compound  symmetry  case  measured  theory  remark  result
CdGeN2  P3m1  C replacing N (C_N) (next to 1 Ge), doped with 12.5% carbon  -  PBEsol  -  density of states within about 0.4 eV of the Fermi level 0.197 states/eV per atom
GaAl5As2P4  Pm  -  -  PBE0  doubtful: it includes the strain energy of another functional's geometry  energy of mixing from GaAl5As6 and GaAl5P6 in the Pmm2 structure 4.807 meV/atom
LiGeSi  R3m  (11-20) surface, slab thickness = 7.7 Å  -  r²SCAN+D3(BJ)-ATM  -  density of states within about 0.2 eV of the Fermi level 0.188 states/eV per atom
tetragonal WSi2  I4/mmm  (110) surface, slab thickness = 6.9 Å  -  MACE-MPA-0 (machine-learned potential)  -  surface energy 2.00 J/m2
Li3PSe4  I-42m  -  -  PBE+D4  -  volume 22.4 Å³/atom
zinc-blende SiGe  F-43m  -  -  PBEsol  -  volume 21.4 Å³/atom
MgGeNSb  P3m1  neutral Ge vacancy (V_Ge), supercell size: 36 atoms, reference: pure elements  -  PBEsol  -  formation energy 1.70 eV
TiSiO4  Cmmm  -  -  PBEsol  doubtful  mean electronic relative permittivity 5.865
AlAg  P4/mmm  neutral Ag-on-Al antisite (Ag_Al) (next to 12 Al), supercell of 24 atoms, under silver-rich conditions  -  PBE  doubtful  formation energy 0.14 eV
TiHfZrNbO8  Pmmm  -  -  PBEsol  doubtful: the cell and its end members may not have kept one structure  energy of mixing from TiHf2NbO8 and TiZr2NbO8 in the Pmmm structure -0.524 meV/atom
ScInSi2O7  C2  Cd replacing In (Cd_In), 1 out of 4  -  PBE0  -  theoretical widest gap near the Fermi level 4.931 eV; theoretical gap between filled and empty levels 1.089 eV; net spin moment of the cell 1 μB; largest spin moment on one atom 0.195 μB
HfTiWVO8  Pm  -  -  PBEsol  -  density of states within about 0.4 eV of the Fermi level 0.332 states/eV per atom; spin polarisation near the Fermi level 20.19 %; largest spin moment on one atom 1.419 μB
PbSe  -  2D form  -  PBE0@PBE  -  theoretical band gap 2.38 eV
CoRhAl  P3m1  -  -  AM05  -  density of states within about 0.2 eV of the Fermi level 0.888 states/eV per atom; mean Fermi velocity 2.900 10⁵ m/s; spin polarisation near the Fermi level -34.33 %; largest spin moment on one atom 0.907 μB
θ-Al2Cu  -  (101) surface, slab thickness = 7.6 Å  -  PBE  -  work function 4.44 eV
LaMn2Si2  I4/mmm  (101) surface, slab thickness = 7.4 Å  -  r²SCAN  -  work function 4.36 eV
Ti2PtNiSi2  P21/m  (010) surface, 7.4 Å film  -  WC  -  density of states within about 0.2 eV of the Fermi level 0.841 states/eV per atom
SnGeSi2O8  Imm2  -  -  SevenNet-l3i5 (machine-learned potential)  -  formation energy -2.01 eV/atom
Co3Sn2S2  R-3m  -  a = 5.369, c = 13.175 Å (rhombohedral, 298 K)  PBE  -  lattice constant a 5.387 Å; lattice constant c 13.16 Å
wolframite-type ScTaO4  -  -  -  SevenNet-l3i5 (machine-learned potential)  -  formation energy -3.19 eV/atom
Cu2Sb  P4/nmm  (001) surface, slab thickness = 12.3 Å  -  PBE  -  mean distance to the nearest neighbour 2.615 Å; distance between the film's outermost nuclei 10.08 Å; shortest distance between two atoms 2.534 Å
InGaS3  P1  Sn replacing In (Sn_In) (4-fold site), 1 out of 6  -  PBE  -  substitution energy 1.07 eV
Na4TiO4  P-1  -  -  LAK  doubtful: it includes the strain energy of another functional's geometry  formation energy -2.40 eV/atom
hexagonal GeSb2Te4  R-3m  (10-11) surface, 7.5 Å film  -  PBE  -  work function 4.90 eV